DFT results

Crystal, Case, Method, Remark, Result
amorphous InGaZnO4 of low density (5.53 g/cm³), "O atom (bonded to 2 In, 1 Ga and 1 Zn; 3.00 Å from the defect) at interstitial H (charge +1; as a hydroxyl; nearest metals Ga at 2.4 Å, Ga at 2.6 Å, Zn at 2.6 Å, Zn at 2.9 Å and Ga at 3.0 Å)", LAK on r²SCAN geometries, such values missed their lab check; a learned potential made the glass, C_Q (e²qQ/h) of ¹⁷O -1.04 MHz
amorphous SiO2 surface with 4.1 OH groups per nm², "band of the rock of CH3 bonded to Si (the highest in wavenumber of 3 such; 2 modes per cell) at the reacting site before the step O-H* + O-SiMe2(NMe2)* → (O)2SiMe2* + HNMe2 (earlier: SiMe2(NMe2)2 binds at O-H and loses NMe2 as HNMe2), 1.5 nm² cell", rev-vdW-DF2, "such values missed their lab check in r2SCAN+rVV10; one small patch, and a learned potential made the glass", intensity-weighted mean harmonic frequency 823 cm-1
clean Si(111)-2×2 with adatoms, "band of the antisymmetric Si-H stretch of SiH2 bonded to two Si (one mode per cell) at the reacting site after the step Si2H6(g) → Si2H5* + H* (at an adatom and the nearest rest atom (bare Si and bare Si)), 1.5 nm² cell", rev-vdW-DF2, the product may have lower forms, vibrational frequency in the harmonic approximation 2106 cm-1
"thiophene adsorbed on hydroxylated monoclinic HfO2(-111), with 2.3 terminal OH and 2.3 bridging OH per nm²", "coverage 0.76 per nm², intact", r²SCAN+rVV10, -, "total Bader charge summed over the adsorbate atoms, net of nuclear charge 0.06 e; vacuum energy level shift on adsorption -0.25 eV"